When tetragonal GaIrBa₂N (space group P4/mmm, #123) is calculated with rMS-RPBEl, the D(E) averaged from about 0.4 eV below to about 0.4 eV above EF is 0.586 states/eV per atom.